(1 0 0)-oriented CoPdNi2 surface (I-4m2), 5.4 Å film
functional: r2SCAN
work function: 4.7 eV

(1 1 0)-oriented Hf3MnN surface (Cmcm), 12.4 Å film
functional: PBEsol
work function: 3.5 eV

Y5ScAl4 (P4/mmm), (110) surface, 7.5 Å film
functional: WC
work function: 3.0 eV

(10-10)-oriented UHg2 surface (P6/mmm), 8.8 Å film
functional: MS-B86bl
work function: 4.3 eV

La2GeI2, Se_I defect in a sheet, 1 in 14
functional: LDA
remark: doubtful
work function: 5.1 eV

(1 1 0)-oriented CoCu3Al4 surface (P4/mmm), 8.2 Å film
functional: WC
work function: 4.6 eV

HfNbSn (I4/mmm), (001) surface, 7.6 Å film
functional: BEEF-vdW
work function: 4.0 eV

La2NiAl4Ge2 (I4/mmm), (100) surface, 6.3 Å film
functional: r2SCAN+rVV10
work function: 3.7 eV

(1 0 1)-oriented RuAl8 surface (I4/mmm), 14.2 Å film
functional: r2SCAN+SOC
work function: 4.3 eV

TiVW (P4/nmm), (100) surface, 6.2 Å film
functional: HSE06
work function: 3.7 eV

(1 0 0)-oriented NbAu4 surface (I4/m), 9.6 Å film
functional: r2SCAN+D3(BJ)+SOC
work function: 5.0 eV

Cs2TcBr6, (110)-oriented film, about 11 Å thick (on the ordered crystal's own axes), with Cl for the outermost Br
functional: r2SCAN
work function: 5.5 eV

(1 1 0)-oriented Fe4Rh5Zn surface (P4/mmm), 4.2 Å film
functional: HSE06
work function: 4.5 eV

(0 0 1)-oriented Ir5Al6 surface (Immm), 19.0 Å film
functional: SOGGA
remark: doubtful: the k-mesh, or the interpolation on it, may be too coarse
work function: 4.8 eV

(1 0 0)-oriented TiCoSn surface (Pnma), 12.4 Å film
functional: r2SCAN
work function: 4.1 eV

Zr4NbC4, (001)-oriented film, about 9 Å thick (on the ordered crystal's own axes)
functional: vdW-DF3-opt1
work function: 3.8 eV

PtSe2 (platinum diselenide), Cl_Se defect in a sheet, 7.14% Cl
functional: r2SCAN
remark: doubtful
work function: 4.6 eV

(1 1 0)-oriented VPtGa surface (I4mm), 5.9 Å film
functional: PBEsol
work function: 4.6 eV

(1 1 0)-oriented Pt4NiAg surface (P4/mmm), 3.9 Å film
functional: r2SCAN
remark: doubtful
work function: 5.4 eV

(11-20)-oriented Sc3Zr surface (P-6m2), 9.8 Å film
functional: LDA
work function: 3.2 eV

ZrCl (zirconium monochloride), 2D sheet
functional: r2SCAN+SOC
work function: 4.5 eV

(0 1 0)-oriented Sc6As2S surface (C2/m), 3.7 Å film
functional: r2SCAN
work function: 2.8 eV

(10-10)-oriented TaMoAs2 surface (P-3m1), 5.7 Å film
functional: r2SCAN+SOC
work function: 4.7 eV

VSn, (10-11)-oriented film, about 8 Å thick
functional: r2SCAN
work function: 4.5 eV

(1 0 0)-oriented Rh2Si surface (Pnma), 5.4 Å film
functional: r2SCAN+rVV10
work function: 4.5 eV

(1 0 1)-oriented U2BiN2 surface (I4/mmm), 3.7 Å film
functional: LDA
work function: 2.8 eV

(0 1 0)-oriented NbMoAl6 surface (C2/m), 3.9 Å film
functional: HSE06
work function: 4.3 eV

Pt3Si (Pnma), (001) surface, 13.8 Å film
functional: r2SCAN
work function: 5.1 eV

(1 0 0)-oriented Cs2NbCl4I2 surface (I4/mmm), 15.4 Å film
functional: optB88-vdW
remark: doubtful
work function: 4.5 eV

RuIr3Co, (001)-oriented film, about 10 Å thick (on the ordered crystal's own axes), with Cu for the outermost Ir
functional: LDA
work function: 4.9 eV

CrAl4, (101) film, about 12 Å thick ({215} on the underlying tetragonal axes), with Ga for the outermost Al
functional: HSEsol
remark: doubtful
work function: 4.3 eV

(0001)-oriented Ti2TaMo2 surface (R-3m), 4.6 Å film
functional: LDA
work function: 3.9 eV